Simulation summary

GeSiO4 (space group P-421m) / MACE-MPA-0 (machine-learned potential) / average volume per atom 8.9 Å³ per atom
tetragonal CuBS2 (space group I-42d, tetragonal), -0.5% (001) biaxial strain / DFT-LDA / average volume per atom 13.4 Å³ per atom
CoHfF6 (space group Cmme) / PBE+U / average volume per atom 11.8 Å³ per atom
TaNbP2 (space group Pmm2), -0.8% uniaxial strain along [010] / DFT (PBE) / average volume per atom 15.9 Å³ per atom
cubic ordered Mg0.5Zn0.5Sc2N2F2 (space group F-43m, cubic) / DFT (PBE) / average volume per atom 13.3 Å³ per atom
orthorhombic iron copper oxide (FeCuO4) (space group Amm2, orthorhombic) / DFT-LDA / average volume per atom 8.9 Å³ per atom
monoclinic indium lithium oxide (In3Li5O4) (space group Pm, monoclinic) / DFT (PBE) / average volume per atom 15.5 Å³ per atom
hexagonal ordered AlTe0.5Se0.5 (space group P6_3mc, hexagonal) / r²SCAN+D3(BJ) / average volume per atom 28.0 Å³ per atom
α-YAl3, -1.2% (0001) biaxial strain / DFT (PBEsol) / average volume per atom 18.8 Å³ per atom
rhombohedral intermetallic RuRh (space group R-3m, rhombohedral), -1.5% (11-20) biaxial strain / PET-OMat-S (machine-learned potential) / average volume per atom 13.6 Å³ per atom
trigonal VSSe (space group P3m1, trigonal) / PBE+D3(BJ) / average volume per atom 17.4 Å³ per atom
monoclinic Sn3Ge4SeTe6 (space group Cm, monoclinic), -1% (001) biaxial strain / DFT (r2SCAN) / average volume per atom 29.2 Å³ per atom
orthorhombic hafnium tungsten oxide (HfWO5) (space group Pmn2_1, orthorhombic), -0.5% uniaxial strain parallel to [001] / DFT (PBE) / average volume per atom 14.5 Å³ per atom
hexagonal molybdenum iron cobalt phosphide (MoFeCo2P2) (space group P-62m, hexagonal), +2% uniaxial strain parallel to [0001] / DFT (PBE) / average volume per atom 11.7 Å³ per atom
Cr2PBr2I (space group Pmm2), spins alternating (010) planes / rev-vdW-DF2 / average volume per atom 23.8 Å³ per atom
Si2GeSn (space group P-6m2), -1.2% biaxial strain in the (0001) plane / DFT (PBEsol) / average volume per atom 23.5 Å³ per atom